Formula	Space group	Case	Theory	Remark	Result
Sn4GeTe5	C2/m	neutral Sn-on-Te antisite (site 2 of 3), 30-atom cell, from the pure elements	MACE-MPA-0 (machine-learned potential)	doubtful: the cells may differ in a second way, such as a distortion that only some of them made, so their differences needn't come from the stated change	ΔEf 1.04 eV
orthorhombic V-Fe-Sn-Pb compound VFe2SnPb2	Amm2	-	PET-OMat-S (machine-learned potential)	-	E_f 0.24 eV/atom
tetragonal Ti4VGe3 (titanium vanadium germanide)	I4/mcm	-	DFT-r2SCAN	-	D(E) averaged from about 0.4 eV below to about 0.4 eV above EF 0.779 states/eV per atom
VHf2Se2S4	C2/m	-	DFT-HSE06	doubtful	calculated band gap 0.20 eV
monoclinic Hf-Au compound HfAu5	C2/m	-	HSE12s	-	calculated band gap 0.00 eV
trigonal InAl2P3 (indium aluminum phosphide)	P3m1	neutral phosphorus vacancy defect (site 4 of 6), 48-atom supercell	DFT-HSE06	doubtful	net magnetic moment of the simulation cell (spin only) 0.500 μB; maximum local spin moment 0.066 μB
TiRuO4	P21/c	(001) surface, 4.9 Å film	DFT-r2SCAN	-	D(E) averaged from about 0.2 eV below to about 0.2 eV above EF 0.330 states/eV per atom
Sc3Au2Cu	P4/mmm	(101) surface, 9.4 Å film	DFT-HSE06	doubtful: it includes the strain energy of another functional's geometry	specific surface energy 1.65 J m-2
Ni2CuSb	-	(110) film, about 10 Å thick, with Au for the outermost Cu	DFT-r2SCAN	-	D(E) averaged from about 0.2 eV below to about 0.2 eV above EF 0.571 states/eV per atom
monoclinic Ga7AlN6P2	Cm	sulfur replacing phosphorus (next to 1 Al and 3 Ga), 1 of 4 replaced	PET-OMat-S+D3(BJ) (machine-learned potential)	-	ΔE_sub -1.04 eV
cubic Ta-Ru compound Ta15Ru	Pm-3m	neutral tantalum vacancy defect (site 1 of 4), Ru-rich limit, 32-atom supercell	r2SCAN+D3(BJ)	doubtful	ΔEf 3.80 eV
tetragonal Hf-Au-In compound Hf2Au2In(101) slab	P42/mnm	10.2 Å thick film	vdW-DF-cx	-	work function 3.71 eV
LaPtAs	P63/mmc	Zn substituting for As, 1 in 12	DFT-r2SCAN	-	unit-cell edge length a 4.392 Å; lattice parameter c 16.18 Å; average distance from the dopant site to its 3 nearest neighbors 2.495 Å; relative variation of the volume per atom -0.019 %
monoclinic Sc4PAsSb2	P2/m	neutral arsenic self-interstitial, 32-atom supercell	BEEF-vdW	-	D(E) averaged from about 0.4 eV below to about 0.4 eV above EF 0.331 states/eV per atom
monoclinic Nb-V-Cr compound Nb5VCr2	C2	-	DFT-r2SCAN	-	atomic volume 15.8 A^3/atom
monoclinic ScZrCoGe2 (scandium zirconium cobalt germanide)	C2/m	neutral zirconium self-interstitial, 30-atom supercell	DFT-r2SCAN	-	D(E) averaged from about 0.4 eV below to about 0.4 eV above EF 0.529 states/eV per atom
orthorhombic Hf-Cu-Ga-Al compound HfCuGaAl	Pmmm	indium replacing gallium, 1 of 8 replaced	SevenNet-l3i5 (machine-learned potential)	-	ΔE_sub 0.88 eV
hexagonal Zn3S2Se	P63mc	cadmium replacing zinc (next to 3 S and 1 Se), 1 of 24 replaced	DFT-PBEsol	-	ΔE_sub 0.39 eV
tetragonal Ca-Mg-Bi compound CaMgBi2	P4/nmm	-	DFT-r2SCAN	-	unit-cell edge length a 4.553 Å; lattice parameter c 11.57 Å; crystal density 6.677 g/cm^3; mean NN distance 3.140 Å; average nearest-neighbor distance around Ca (CN = 12) 3.622 Å
monoclinic BaTi2AlO6 (barium titanium aluminum oxide)	Cm	-	HISS	-	calculated energy of the lowest unoccupied state relative to the highest occupied state 2.944 eV; maximum local spin moment 0.777 μB
tetragonal CaLa4Te5 (calcium lanthanum telluride)	I4/mmm	(001)-oriented surface, 16.0 Å thick film	DFT-r2SCAN	-	specific surface energy 0.41 J m-2
rhombohedral Hf2S3 (hafnium sulfide)	R-3	(11-20)-oriented surface, 9.1 Å thick film	HISS	-	calculated band gap 0.00 eV
tetragonal Cr-Pt compound CrPt	P4/mmm	-	PBEsol+DMFT	not the ground state	highest long-lived on-site d-electron moment in the paramagnetic (PM) phase 1.530 μB; largest instantaneous d-shell magnetic moment 2.554 μB
calcium carbonate-IIIb(010) slab	-	12.1 Å thick film	DFT (LDA)	-	ionization energy 6.55 eV
monoclinic Zn3Mo2O9 (zinc molybdenum oxide)	P21/m	scandium replacing molybdenum (site 2 of 2), 1 of 4 replaced	DFT-PBEsol	-	net magnetic moment of the simulation cell (spin only) 3 μB; maximum local spin moment 0.550 μB
tetragonal Mg-La-Co-Al compound MgLaCoAl2	P4/mmm	copper replacing cobalt, 1 of 8 replaced	DFT-HSE06	-	D(E) averaged from about 0.4 eV below to about 0.4 eV above EF 0.317 states/eV per atom
orthorhombic Sr2Nb2O7 (strontium pyroniobate)	Cmc21	-	DFT-r2SCAN	doubtful	orientationally averaged effective hole mass (harmonic average) 1.986 mₑ
monoclinic Al4TiO8 (aluminum titanium oxide)	C2/m	-	HISS	-	calculated widest band gap in the vicinity of the Fermi level 5.122 eV; calculated energy of the lowest unoccupied state relative to the highest occupied state 5.122 eV
rhombohedral GaAl3PSb3(11-20) slab	R3m	8.5 Å thick film	HSE03+SOC	-	calculated direct gap Eg,dir 1.590 eV
monoclinic W-Mo compound WMo10	C2/m	-	DFT-r2SCAN	-	unit-cell edge length a 9.957 Å; lattice parameter b 3.157 Å; lattice parameter c 11.36 Å; crystal density 11.02 g/cm^3; mean NN distance 2.728 Å; β angle of the conventional unit cell 105.2 degrees
monoclinic Pd-Ag-Sn compound Pd4AgSn(100) slab	C2/m	12.6 Å thick film	DFT-r2SCAN	-	specific surface energy 1.49 J m-2
monoclinic Hf2Ti3Si4 (hafnium titanium silicide)	P21/c	-	DFT-PBEsol	-	E_f -0.95 eV/atom